Computed values

rev-vdW-DF2 run on trigonal WHfS2Se2 (space group P3m1) finished: ΔE_f = -0.98 eV atom⁻¹
DFT (PBEsol) run on Ba2BiTaO6 (space group Pmm2) finished: effective mass of electrons = 1.01 m_e
r2SCAN meta-GGA run on cubic IrCoAgAl (space group F-43m), on the lattice of IrCoNiAl finished: density of electronic states g(E) within roughly 0.2 eV on either side of the Fermi level = 0.619 states/eV per atom, Fermi velocity averaged over the Fermi surface = 4.355 10⁵ m/s, spin polarization near the Fermi level = -57.60 %, largest local magnetic moment (spin contribution) = 1.496 μB
r2SCAN meta-GGA run on tetragonal MnFe3Pd2Pt2 (space group P4mm), -3.6% uniaxial strain along [001] finished: density of electronic states g(E) within roughly 0.2 eV on either side of the Fermi level = 0.638 states/eV per atom, spin polarization near the Fermi level = -66.47 %, largest local magnetic moment (spin contribution) = 4.131 μB
DFT-LDA run on rhombohedral Mn2FeTe3 (space group R32), -0.75% biaxial strain in the (0001) plane finished: calculated bandgap energy = 0.00 eV
SevenNet-l3i5 (machine-learned potential) run on monoclinic CuZn3O4 (space group C2/m) finished: atomic volume = 10.3 A^3/atom
PBE+U run on tetragonal LaAgCrO4 (space group P4/nmm) finished: total magnetic moment per atom = 0.29 Bohr magnetons per atom
PBE+D3(BJ) run on trigonal Te (space group P3121), +1% uniaxial strain along [11-20] finished: lowest q = 0 optical phonon frequency ν_opt (minus sign if imaginary) = 80.54 cm^-1